Simulation summary

## dissociation of adsorbed HCOOH into adsorbed HCOO and H on Ru(0001) with 1.9 preadsorbed Cp ligands per nm², 1.59 nm² cell
harmonic transition-state theory on rev-vdW-DF2 results
remark: this method missed its lab check on clean surfaces' barriers; any barrier to entering the layer is left out
log10 of the reaction probability per collision from the gas (300 °C, if the layer doesn't block it): 0.0

## HCOOH* → CHOH* + O* on EtCp-precovered Mo(110) (2.3 EtCp/nm²), 1.75 nm² cell
harmonic transition-state theory on r²SCAN+rVV10//rev-vdW-DF2 results
remark: the same calculation in rev-vdW-DF2 missed its lab check on clean surfaces' barriers; any barrier to entering the layer is left out
log10 of the reaction probability per collision from the gas (300 °C, if the layer doesn't block it): 0.0